Simulation summary

When TaNbVN3 (space group P3m1) (+0.5% biaxial strain in the (0001) plane) is calculated with r²SCAN, the density of states within about 0.2 eV of the Fermi energy is 0.087 states/eV per atom, the strain energy is 1.175 meV atom⁻¹ and the mean biaxial stress (tension positive) is 3.900 GPa. We ran HSE on HfTi2Ta2N5 (space group #166) (lattice parameters set to HfTi2Mo2N5 values) (remark: doubtful) and found that its density of states within about 0.2 eV of the Fermi energy is 0.294 states/eV per atom. When ZrW2MoSi4 (space group #12) is calculated with MVS, the density of states within about 0.2 eV of the Fermi energy is 0.474 states/eV per atom. We ran GGA-PBEsol on Ta2Ru4CoNi (space group #123) and found that its density of states within about 0.2 eV of the Fermi energy is 1.006 states/eV per atom. When moncheite (PtTe2) (ε_biax = -2% in the (0001) plane) is calculated with LDA (remark: doubtful: it relaxed to a cell whose proportions differ from the given one's by over 8%), the density of states within about 0.2 eV of the Fermi energy is 0.456 states/eV per atom, the mean carrier speed at the Fermi energy is 5.645 10⁵ m/s, the strain energy is 10.90 meV atom⁻¹ and the mean biaxial stress (tension positive) is -3.651 GPa. We ran GGA-PBEsol on Lu2CS (space group #166) and found that its density of states within about 0.2 eV of the Fermi energy is 0.086 states/eV per atom. When Y2C electride (space group R-3m) (+5.4% shear strain between [0001] and [11-20]) is calculated with AM05, the density of states within about 0.2 eV of the Fermi energy is 0.912 states/eV per atom, the mean carrier speed at the Fermi energy is 2.300 10⁵ m/s, the strain energy is 2.255 meV atom⁻¹ and the shearing stress (τ) is 0.623 GPa. When HfWN (space group #129) is calculated with LDA, the density of states within about 0.2 eV of the Fermi energy is 0.400 states/eV per atom. We ran GGA-PBEsol on FePt3Ni2 (space group Cmmm) and found that its density of states within about 0.2 eV of the Fermi energy is 0.931 states/eV per atom, its spin polarization P close to the Fermi level is -44.79 %, its Voigt–Reuss–Hill shear modulus is 108.4 GPa, its VRH Young's modulus is 283.6 GPa, its maximum site-projected spin moment is 3.102 μB and its Voigt-Reuss-Hill Poisson ratio ν_VRH is 0.308. We ran PBEsol+SOC on Heusler MnCo2Si (space group #225) and found that its density of states within about 0.2 eV of the Fermi energy is 0.299 states/eV per atom, its maximum site-projected spin moment is 2.934 μB and its maximum on-site orbital magnetic moment (absolute value) is 0.027 μB. As measured, it has an ordered moment of 3.57 μB (Heusler, for Mn). When EuLiP (space group #194) is calculated with SCAN+rVV10, the density of states within about 0.2 eV of the Fermi energy is 1.159 states/eV per atom, the spin polarization P close to the Fermi level is 100 % and the maximum site-projected spin moment is 6.628 μB. When NbMo2Pt2Al4 (space group #21) (under 4 GPa pressure) is calculated with optB86b-vdW, the density of states within about 0.2 eV of the Fermi energy is 0.780 states/eV per atom. We ran GGA-PBEsol on MgPtNiIn (space group #216) (under 8 GPa pressure) and found that its density of states within about 0.2 eV of the Fermi energy is 0.483 states/eV per atom and its mean carrier speed at the Fermi energy is 6.953 10⁵ m/s. When TiNbSe2Te2 (space group #156) (lattice parameters set to HfNbSe2Te2 values) is calculated with BEEF-vdW, the density of states within about 0.2 eV of the Fermi energy is 0.653 states/eV per atom. We ran rSCAN on Sc2RuCu (space group #225) and found that its density of states within about 0.2 eV of the Fermi energy is 0.535 states/eV per atom and its mean carrier speed at the Fermi energy is 5.655 10⁵ m/s. When ScOs2 (space group #227) is calculated with GGA-PBEsol, the density of states within about 0.2 eV of the Fermi energy is 0.970 states/eV per atom, the Voigt–Reuss–Hill shear modulus is 48.87 GPa, the VRH Young's modulus is 137.7 GPa, the C11 is 275.8 GPa, the C12 is 238.9 GPa and the C44 is 91.59 GPa.